Calculated properties

With GGA-PBEsol, we obtain for Sb substituting for Sn in In2SnS in I-42d (1 in 8) a substitutional energy of 0.1 eV.

Calculations on Au substituting for Cu in SrNiCuSi in P-6m2 (1 in 8) with GGA-PBEsol yield a substitutional energy of -0.2 eV.

Calculations on a substitutional Mg impurity at the Bi site (Mg(Bi)) in LuBi2O4At in P4/mmm (1 in 8) with GGA-PBEsol yield a substitutional energy of -1.4 eV.

With r2SCAN+D3(BJ), we obtain for a substitutional P impurity at the N site (P(N)) in Ba2NH in R3m (1 in 7) (remark: doubtful: it includes the strain energy of another functional's geometry) a substitutional energy of -0.3 eV.

Calculations on a substitutional Zn impurity at the Al site (Zn(Al)) in Ba2AlSbO6 in Fm-3m (1 in 4) with PET-MAD-S 1.6 (machine-learned potential) yield a substitutional energy of 4.8 eV.

With optB86b-vdW, we obtain for a substitutional Sn impurity at the Ga site (Sn(Ga)) in Pt2NiGa in P4/mmm (1 in 8) (remark: doubtful: it includes the strain energy of another functional's geometry) a substitutional energy of 0.4 eV.

Calculations on Ta substituting for Ti (site 3 of 3) in Li2Ti3O7 in P21/m (1 in 12) with r²SCAN yield a substitutional energy of 1.5 eV.

With GGA-PBEsol, we obtain for a substitutional Pt impurity at the Ge site (Pt(Ge)) in chalcopyrite CdGeAs2 (1 in 8) a substitutional energy of 0.8 eV.

Calculations on a substitutional Sn impurity at the Ti site (Sn(Ti)) in 1T-TiS2 (1 in 9) with HSE06+D3(BJ) yield a substitutional energy of 3.7 eV.

Calculations on a Nb substitutional (Nb(In)) in face-centered tetragonal In (1 in 32) with HSE (remark: doubtful: it includes the strain energy of another functional's geometry) yield a substitutional energy of 1.3 eV.

Calculations on a substitutional Li impurity at the Mg site (Li(Mg)) (next to 8 Mg and 6 Zn) in Mg4Zn3 in R-3 (1 in 16) with r²SCAN yield a substitutional energy of -0.5 eV.

With r²SCAN, we obtain for Fe substituting for Mn (8-fold site) in La3Mn2Sb3O14 in R-3m (1 in 4) (remark: doubtful: the run may have ended in a false, metastable or unconverged electronic or spin state) a substitutional energy of 2.1 eV.